Relaxed structures from a DFT study of a vacancy of Se in ZnSe (F-43m)

They can include metastable forms and reference structures, such as a clean host or a free molecule. Learned potentials proposed many of the starting structures, and made any amorphous part.

A periodic cell (Se127Zn128), relaxed in r2SCAN:
255
Lattice="-11.3332 11.3332 11.3332 11.3332 -11.3332 11.3332 11.3332 11.3332 -11.3332" pbc="T T T"
Se 9.916 9.918 -9.917
Zn 11.282 8.481 -8.476
Zn 8.499 11.335 -8.5
Se 7.099 9.889 -7.099
Se 12.736 9.897 -7.088
Zn 8.52 8.407 -5.751
Zn 16.988 5.666 -5.663
Zn 14.161 8.495 -5.661
Zn 5.677 11.309 -5.677
Zn 11.332 11.322 -5.663
Zn 8.498 14.163 -5.662
Se 7.094 7.07 -4.264
Se 12.735 7.069 -4.267
Se 9.905 9.867 -4.296
Se 7.08 12.736 -4.253
Se 4.261 15.571 -4.262
Se 4.249 9.914 -4.25
Zn 8.503 11.299 -2.86
Zn 2.866 17.007 -2.866
Zn 5.664 2.84 -2.831
Zn 11.323 2.842 -2.84
Zn 2.843 5.669 -2.844
Zn 8.508 5.657 -2.84
Zn 14.159 5.664 -2.845
Zn 5.674 8.491 -2.845
Zn 11.33 8.493 -2.845
Zn 2.828 11.328 -2.828
Zn 5.665 14.153 -2.826
Se 4.248 1.42 -1.413
Se 9.92 1.417 -1.413
Se 21.244 1.418 -1.417
Se 12.749 4.248 -1.416
Se 18.398 4.244 -1.432
Se 1.422 4.252 -1.423
Se 7.083 4.254 -1.413
Se 4.247 7.092 -1.417
Se 9.914 7.083 -1.416
Se 15.58 7.084 -1.425
Se 1.402 9.934 -1.402
Se 7.076 9.913 -1.419
Se 12.75 9.914 -1.425
Se 9.91 12.732 -1.432
Se 4.23 12.755 -1.403
Se 1.444 15.565 -1.444
Se 7.084 15.578 -1.417
Zn 0.287 17.288 -0.288
Zn -0.003 0.007 0.003
Zn 5.675 0.009 -0.001
Zn 2.831 2.837 0.003
Zn 8.503 2.836 0.001
Zn 14.164 2.828 -0.001
Zn 19.821 2.837 -0.004
Zn 0.003 5.667 -0.003
Zn 5.663 5.672 0.001
Zn 11.336 5.67 0
Zn 16.996 5.666 -0.005
Zn 2.826 8.511 0.003
Zn 8.494 8.497 -0.001
Zn 5.655 11.33 0.001
Zn 11.332 11.33 -0.005
Zn -0.004 11.377 0.004
Zn 8.503 14.155 -0.004
Zn 2.814 14.143 0.051
Se 4.261 -1.405 1.429
Se 9.918 -1.418 1.42
Se 1.416 1.418 1.422
Se 7.086 1.42 1.422
Se 12.765 1.399 1.423
Se 18.412 1.414 1.415
Se -1.415 4.246 1.414
Se 15.581 4.247 1.415
Se 4.248 4.252 1.42
Se 9.919 4.253 1.421
Se 1.415 7.083 1.419
Se 7.065 7.099 1.423
Se 12.755 7.089 1.415
Se -1.42 9.93 1.42
Se 9.913 9.915 1.415
Se 4.199 9.963 1.428
Se 7.08 12.746 1.415
Se 4.251 15.583 1.417
Se 1.444 18.444 1.435
Se 1.266 12.884 1.454
Zn -0.499 14.439 2.561
Zn -2.561 16.501 2.561
Zn 5.665 -2.841 2.846
Zn 11.334 -2.836 2.839
Zn 2.825 -0.001 2.846
Zn 8.498 -0.004 2.837
Zn 14.193 -0.034 2.829
Zn 0.004 2.837 2.845
Zn 5.662 2.832 2.837
Zn 11.337 2.822 2.83
Zn 16.995 2.829 2.835
Zn -2.831 5.666 2.83
Zn 2.83 5.667 2.839
Zn 8.488 5.671 2.83
Zn 14.164 5.664 2.83
Zn -0.011 8.506 2.825
Zn 5.632 8.527 2.829
Zn 11.33 8.498 2.83
Zn 8.495 11.329 2.834
Zn 2.74 11.418 2.813
Zn 5.668 14.166 2.834
Zn -2.856 11.33 2.856
Zn 2.814 16.949 2.857
Se 1.266 15.546 4.116
Se -1.455 18.267 4.116
Se -4.247 4.245 4.247
Se 12.75 4.244 4.249
Se 9.91 7.083 4.249
Se 15.582 7.08 4.247
Se 1.403 9.931 4.239
Se 12.746 9.916 4.247
Se -1.44 12.789 4.21
Se 4.221 12.766 4.234
Se -4.211 15.561 4.21
Se 4.23 18.403 4.245
Se 9.91 -4.234 4.268
Se 7.08 -1.413 4.264
Se 12.752 -1.42 4.256
Se -1.415 1.414 4.254
Se 4.252 1.414 4.264
Se 9.918 1.413 4.252
Se 15.586 1.403 4.253
Se 1.432 4.244 4.268
Se 7.079 4.252 4.252
Se -1.413 7.08 4.25
Se 4.246 7.086 4.256
Se -4.261 9.902 4.26
Se 7.069 9.92 4.252
Zn -0.012 11.371 5.628
Zn 2.74 14.187 5.582
Zn -5.629 16.988 5.628
Zn -0.004 16.996 5.623
Zn 11.332 -5.661 5.67
Zn 8.503 -2.806 5.7
Zn 14.178 -2.843 5.659
Zn 5.677 0.011 5.691
Zn 11.332 -0.003 5.678
Zn 2.86 2.837 5.7
Zn 8.499 2.833 5.664
Zn 14.158 2.82 5.667
Zn -5.658 5.668 5.658
Zn 0.005 5.666 5.67
Zn 5.663 5.666 5.678
Zn 11.33 5.664 5.66
Zn -2.827 8.498 5.669
Zn 2.824 8.512 5.659
Zn 8.486 8.492 5.667
Zn -5.67 11.33 5.67
Zn 5.642 11.344 5.656
Zn -2.856 14.144 5.67
Zn 8.495 14.165 5.671
Se 4.199 15.572 7.037
Se 9.913 -7.081 7.085
Se 7.076 -4.247 7.086
Se 12.749 -4.242 7.086
Se 4.249 -1.417 7.086
Se 9.905 -1.371 7.133
Se 1.419 1.41 7.087
Se 7.099 1.433 7.111
Se 12.736 1.422 7.103
Se -1.415 4.247 7.085
Se 4.296 4.239 7.133
Se 9.916 4.25 7.082
Se -4.247 7.08 7.084
Se 1.424 7.084 7.086
Se 7.088 7.07 7.103
Se 12.75 7.084 7.077
Se -7.088 9.913 7.087
Se -1.411 9.934 7.066
Se 4.246 9.917 7.083
Se 9.904 9.929 7.071
Se -4.26 12.74 7.098
Se 7.069 12.747 7.08
Se 1.403 12.761 7.069
Se -7.066 15.59 7.066
Se -1.42 15.58 7.069
Zn 11.33 -8.496 8.501
Zn 8.494 -5.666 8.502
Zn 5.674 -2.821 8.509
Zn 11.33 -2.822 8.507
Zn 2.845 0.008 8.509
Zn 0 2.828 8.502
Zn 11.282 2.81 8.519
Zn 8.476 5.616 8.519
Zn -2.83 5.664 8.502
Zn 2.844 5.664 8.507
Zn -5.659 8.504 8.496
Zn 0.002 8.51 8.49
Zn 5.66 8.495 8.505
Zn 11.34 8.533 8.467
Zn -8.497 11.342 8.496
Zn -2.827 11.331 8.502
Zn 2.824 11.341 8.488
Zn 8.486 11.333 8.508
Zn 5.632 14.171 8.473
Zn 8.52 0.085 8.593
Zn 5.751 2.854 8.593
Se 9.914 -4.25 9.917
Se 7.094 -1.402 9.929
Se 4.264 1.428 9.93
Se 1.416 4.248 9.917
Se -7.078 7.084 9.916
Se -1.415 7.089 9.911
Se 4.267 7.069 9.931
Se 9.898 7.111 9.889
Se -9.916 9.923 9.915
Se -4.247 9.916 9.92
Se 1.424 9.914 9.916
Se 7.088 9.897 9.93
Se 4.246 12.743 9.914
Se 9.878 1.551 10.067
Se 7.217 4.213 10.067
Zn 2.843 -2.823 11.331
Zn 8.508 -2.827 11.343
Zn 5.705 0.038 11.345
Zn 2.839 2.842 11.343
Zn -5.66 5.664 11.336
Zn 0 5.67 11.33
Zn 5.71 5.663 11.337
Zn -8.467 8.533 11.326
Zn -2.83 8.498 11.336
Zn 2.844 8.493 11.336
Zn 0.005 11.33 11.334
Zn 5.663 11.322 11.334
Zn 8.476 8.481 11.384
Zn 8.772 3.106 11.832
Se 7.083 -4.253 12.746
Se 4.267 -1.399 12.743
Se 1.413 1.416 12.746
Se -1.421 4.253 12.747
Se 7.123 1.457 12.772
Se 4.263 4.247 12.753
Se 7.217 6.933 12.787
Se -4.25 7.083 12.756
Se 1.416 7.083 12.752
Se 4.295 9.867 12.761
Zn 5.751 8.407 14.146
Zn 5.664 -2.835 14.16
Zn 2.831 -0.002 14.16
Zn -0.001 2.836 14.164
Zn 5.662 2.811 14.189
Zn -2.83 5.671 14.178
Zn 2.839 5.656 14.158
Se -1.422 1.42 15.58
Se 4.235 1.407 15.593
Se -4.253 4.252 15.587
Se 1.413 4.254 15.583
Se 4.264 7.07 15.572
Zn 2.836 -2.83 16.991
Zn 0.001 0.009 16.991
Zn 2.831 2.84 17.002
Se 1.413 1.42 18.417
